monoclinic Hf2Zr5NbN8 (P2/m, #10), neutral vacant N site (next to 2 Hf and 4 Zr), relative to the pure elements, supercell of 32 atoms by PBEsol (remark: doubtful) => E_f 3.44 eV
orthorhombic Nb2RhAu2 (Immm, #71), neutral vacant Rh site, relative to the pure elements, supercell of 35 atoms by r²SCAN => E_f 3.43 eV
Na2Nb2Se3S (P3m1), neutral S vacancy, 32-atom cell, from the pure elements by LDA (remark: doubtful: it includes the strain energy of another functional's geometry) => E_f 4.46 eV
Nb5Ir4Zn (P4/mmm), neutral Nb vacancy (site 1 of 3), 40-atom cell, from the pure elements by r²SCAN => E_f 2.34 eV
trigonal Sc3Ru2In3 (P31m, #157), neutral Sc-on-In antisite defect, relative to the pure elements, supercell of 24 atoms by r²SCAN => E_f -0.08 eV
monoclinic In3GaP2Sb2 (Pm, #6), neutral vacant P site (next to 2 Ga and 2 In), relative to the pure elements, supercell of 32 atoms by mBEEF (remark: doubtful: it includes the strain energy of another functional's geometry) => E_f 1.36 eV
Hg3S2F2 (I213), neutral F interstitial, 28-atom cell, from the pure elements by r2SCAN+rVV10 (remark: doubtful) => E_f -0.23 eV
monoclinic Ba2MgAl2As4 (C2/m, #12), neutral vacant As site (3-fold site), relative to the pure elements, supercell of 36 atoms by PBEsol => E_f 2.90 eV
orthorhombic Mg3Zr2Ga3 (Pmmm, #47), neutral vacant Mg site (site 2 of 3), relative to the pure elements, supercell of 32 atoms by HSE06 (remark: doubtful: it includes the strain energy of another functional's geometry) => E_f 1.29 eV
Y3O (P6322), neutral O vacancy, 24-atom cell, Y-rich by LDA (remark: doubtful: it includes the strain energy of another functional's geometry) => E_f -0.08 eV
tetragonal Ca2Pt4AgGa3 (P-4m2, #115), neutral vacant Pt site (site 3 of 3), relative to the pure elements, supercell of 40 atoms by TM (remark: doubtful: it includes the strain energy of another functional's geometry) => E_f 0.99 eV
GaSeS (P1), neutral Ga vacancy (next to 2 S and 2 Se), 36-atom cell, from the pure elements by r²SCAN => E_f 2.76 eV
cubic ZnGaBi (F-43m, #216), neutral Bi-on-Ga antisite defect, relative to the pure elements, supercell of 24 atoms by WC (remark: doubtful) => E_f 0.55 eV
monoclinic InAl5N4P2 (Cm, #8), neutral O interstitial defect, relative to the pure elements, supercell of 36 atoms by HSE06 (remark: doubtful: it includes the strain energy of another functional's geometry) => E_f -1.84 eV
trigonal Li2BaSrSb2 (P-3m1, #164), neutral Sr-on-Li antisite defect, relative to the pure elements, supercell of 24 atoms by PBEsol => E_f 1.16 eV
hexagonal Hf3SnN2 (P63/mmc, #194), neutral vacant Sn site, relative to the pure elements, supercell of 36 atoms by HSE06 (remark: doubtful: it includes the strain energy of another functional's geometry) => E_f 2.07 eV
hexagonal Ni3ZnSi2 (P6/mmm, #191), neutral vacant Si site, relative to the pure elements, supercell of 36 atoms by HSE06 (remark: doubtful: it includes the strain energy of another functional's geometry) => E_f 3.00 eV
rhombohedral La6SnO12 (R-3, #148), neutral La self-interstitial, relative to the pure elements, supercell of 38 atoms by N12 (remark: doubtful: it includes the strain energy of another functional's geometry) => E_f -7.71 eV
hexagonal Ba2Sr3In5Sn (P-6m2, #187), neutral Sn-on-In antisite defect (10-fold site), relative to the pure elements, supercell of 33 atoms by HSE06 (remark: doubtful: it includes the strain energy of another functional's geometry) => E_f -0.27 eV
rhombohedral Cd2SSe (R3m, #160), neutral vacant Se site (site 1 of 4), relative to the pure elements, supercell of 48 atoms by PBEsol => E_f 2.54 eV
Hf3ZrTaS10 (P3m1), neutral S vacancy (site 5 of 10), 45-atom cell, from the pure elements by r2SCAN+D3(BJ) => E_f 3.99 eV
InAl6Sb7 (R3m), neutral Sb vacancy (site 6 of 7), 42-atom cell, from the pure elements by PBEsol => E_f 3.22 eV
NpPt3 (P63/mmc), neutral Np vacancy (site 1 of 2), 32-atom cell, Np-rich by MACE-MPA-0 (machine-learned potential) => E_f 3.64 eV
LaMn2Al2C (P4/mmm), neutral Al-on-Mn antisite, 24-atom cell, from the pure elements by SCAN+rVV10 (remark: doubtful: it includes the strain energy of another functional's geometry) => E_f 0.70 eV
CaY2Te3 (P-3m1), neutral Y interstitial, 24-atom cell, from the pure elements by r²SCAN => E_f 4.53 eV
orthorhombic Nb12PtSn3 (Pmmm, #47), neutral vacant Sn site (site 1 of 2), relative to the pure elements, supercell of 32 atoms by TM (remark: doubtful: it includes the strain energy of another functional's geometry) => E_f 5.37 eV
orthorhombic BaIn2S2Se2 (Cccm, #66), neutral vacant Se site, relative to the pure elements, supercell of 28 atoms by optB88-vdW (remark: doubtful: it includes the strain energy of another functional's geometry) => E_f 2.38 eV
tetragonal EuRhAl4Si2 (P4/mmm, #123), neutral Rh-on-Si antisite defect, relative to the pure elements, supercell of 32 atoms by MACE-MPA-0 (machine-learned potential) => E_f -1.11 eV
Ta2W5MoN8 (P1), neutral N vacancy (site 3 of 8), 32-atom cell, from the pure elements by r2SCAN+SOC (remark: doubtful: it includes the strain energy of another functional's geometry) => E_f 0.03 eV
hexagonal cesium hydride (CsH) (P-6m2, #187), neutral Li interstitial defect, Cs-rich environment, 36 atoms per supercell by WC (remark: doubtful: it includes the strain energy of another functional's geometry) => E_f 1.08 eV
trigonal Zn8S4Se3Te (P3m1, #156), neutral vacant Se site (site 2 of 3), relative to the pure elements, supercell of 48 atoms by SOGGA (remark: doubtful: it includes the strain energy of another functional's geometry) => E_f 3.81 eV
orthorhombic Al6As5Sb (Pmm2, #25), neutral vacant Al site (site 2 of 4), relative to the pure elements, supercell of 48 atoms by PBEsol => E_f 3.91 eV